Formula, Case, Functional, Remark, Result
"antimony-doped rutile GeO2 (P42/mnm), 6.25% Ge-site substitution, 2.2×10²¹ cm⁻³", "periodic charge-neutral doping, pristine r2SCAN lattice constants, SOC not included", TASK on r2SCAN geometries, not checked against measurements, Fermi level relative to the conduction band minimum 1.382 eV
Zn2SnO4 (P4122) with F on 3.12% of the O sites (1.5×10²¹ cm⁻³), "periodic array of neutral dopants, site beside 3 Zn and 1 Sn, at the undoped r2SCAN lattice, site symmetry 1, no spin-orbit coupling", HSE06 on r2SCAN geometries, "not checked against measurements; another form is close in energy, and other methods may prefer it", "Fermi level referenced to the CBM in the charged, jellium-compensated undoped cell with as many conduction electrons 1.439 eV"
cubic ZnS (F-43m) with Al on 1.56% of the Zn sites (4.0×10²⁰ cm⁻³), "periodic array of neutral dopants, at the undoped r2SCAN lattice, no spin-orbit coupling", r2SCAN, not checked against measurements, "Fermi level referenced to the CBM in the charged, jellium-compensated undoped cell with as many conduction electrons 0.733 eV"
Al-doped wurtzite CdSe (P6₃mc) with Al on 2.78% of the Cd sites (4.9×10²⁰ cm⁻³), "non-SOC calculation, ordered array of charge-neutral dopants, undoped r2SCAN+rVV10 cell parameters", HSE06 on r2SCAN geometries, not checked against measurements, Fermi level relative to the conduction band minimum 1.111 eV
BAs (F-43m) with Sn on 3.12% of the B sites (1.1×10²¹ cm⁻³), "periodic array of neutral dopants, at the undoped r2SCAN lattice, no spin-orbit coupling", TASK on r2SCAN geometries, not checked against measurements, electron Fermi energy (EF − Ec) from the unperturbed host band structure at the same carrier concentration 0.313 eV; N(EF) of the undoped host with rigid bands filled to the same electron concentration 6.2e+21 per eV per cm³
Pmc21 MgZnO2 doped with 1.3×10^21 cm^-3 Cl on O sites (3.12% substitution), "ordered alloy, periodic array of neutral dopants, site beside 2 Mg and 2 Zn, at the undoped r2SCAN lattice, site symmetry m, no spin-orbit coupling", r2SCAN, "not checked against measurements; another form is close in energy, and other methods may prefer it", Fermi level relative to the conduction band minimum 1.074 eV
"H-doped In2O3 (Ia-3, 4.8×10²⁰ cm⁻³, 1.04% of O sites substituted)", "periodic charge-neutral doping, pristine r2SCAN lattice constants, SOC not included", TASK on r2SCAN geometries, not checked against measurements, "Fermi level referenced to the CBM in the charged, jellium-compensated undoped cell with as many conduction electrons 0.761 eV"
ZnO (space group P63mc) with 1.39% V occupancy of the Zn sites (5.9×10²⁰ V atoms per cm³), "periodic charge-neutral doping, pristine r2SCAN lattice constants, SOC not included", TASK on r2SCAN geometries, not checked against measurements, Fermi level relative to the conduction band minimum 0.769 eV
ZnO (space group P63mc) with 1.39% H occupancy of the O sites (5.9×10²⁰ H atoms per cm³), "periodic charge-neutral doping, pristine r2SCAN lattice constants, SOC not included", LAK on r2SCAN geometries, not checked against measurements, Fermi level relative to the conduction band minimum 0.748 eV
"substitutionally Zr-doped MgZnO2 (Pmc21), Zr_Mg on 3.12% of the Mg sites, 6.6×10²⁰ cm⁻³", "ordered alloy supercell, periodic charge-neutral doping, pristine r2SCAN lattice constants, SOC not included", r2SCAN, not checked against measurements, electron Fermi energy (EF − Ec) from the unperturbed host band structure at the same carrier concentration 1.096 eV; N(EF) of the undoped host with rigid bands filled to the same electron concentration 2.3e+21 per eV per cm³
"hydrogen-doped anatase TiO2 (I41/amd), 0.781% O-site substitution, 4.6×10²⁰ cm⁻³", "periodic charge-neutral doping, pristine r2SCAN lattice constants, SOC not included", LAK on r2SCAN geometries, not checked against measurements, Fermi level relative to the conduction band minimum 0.196 eV
SnO2 (P42/mnm) with I on 2.08% of the O sites (1.1×10²¹ cm⁻³), "periodic array of neutral dopants, at the undoped r2SCAN lattice, site symmetry m, no spin-orbit coupling", r2SCAN, "not checked against measurements; another form is close in energy, and other methods may prefer it", "Fermi level referenced to the CBM in the charged, jellium-compensated undoped cell with as many conduction electrons 1.297 eV"
GaAlAs2 (space group P-4m2) with 12.5% of the Al atoms replaced by Si (1.4×10²¹ cm⁻³), "ordered alloy supercell, periodic charge-neutral doping, pristine r2SCAN lattice constants, SOC not included", TASK on r2SCAN geometries, not checked against measurements, electron Fermi energy (EF − Ec) from the unperturbed host band structure at the same carrier concentration 0.586 eV; N(EF) of the undoped host with rigid bands filled to the same electron concentration 6.9e+21 per eV per cm³
"Br-doped In2O3 (Ia-3, 4.8×10²⁰ cm⁻³, 1.04% of O sites substituted)", "periodic charge-neutral doping, pristine r2SCAN lattice constants, SOC not included", TASK on r2SCAN geometries, not checked against measurements, Fermi level relative to the conduction band minimum 0.759 eV
"InAlP2(P-4m2):Te_P 3.12%, 6.8×10²⁰ cm⁻³", "ordered alloy supercell, periodic charge-neutral doping, pristine r2SCAN lattice constants, SOC not included", LAK on r2SCAN geometries, not checked against measurements; the sampled k-points may miss some valleys, Fermi level relative to the conduction band minimum 0.248 eV
heavily Si-doped InAlP2 (P-4m2) with 3.12% substitution on the Al sublattice (3.4×10²⁰ cm⁻³), "ordered alloy supercell, periodic charge-neutral doping, pristine r2SCAN lattice constants, SOC not included", r2SCAN, not checked against measurements; the sampled k-points may miss some valleys, Fermi level relative to the conduction band minimum 0.158 eV
AlN (P63mc) with O on 2.78% of the N sites (1.3×10²¹ cm⁻³), "periodic array of neutral dopants, at the undoped r2SCAN lattice, no spin-orbit coupling", HSE06 on r2SCAN geometries, not checked against measurements; the sampled k-points may miss some valleys, "Fermi level referenced to the CBM in the charged, jellium-compensated undoped cell with as many conduction electrons 0.881 eV"
Pmc21 MgZnO2 doped with 2.6×10^21 cm^-3 H on O sites (6.25% substitution), "ordered alloy, periodic array of neutral dopants, site beside 2 Mg and 2 Zn, at the undoped r2SCAN lattice, site symmetry m, no spin-orbit coupling", TASK on r2SCAN geometries, "not checked against measurements; another form is close in energy, and other methods may prefer it", "Fermi level referenced to the CBM in the charged, jellium-compensated undoped cell with as many conduction electrons 1.511 eV"